DFT results

## Hg4SSeTe2 (Amm2)
PBEsol results
average volume per atom: 30.7 Å³/atom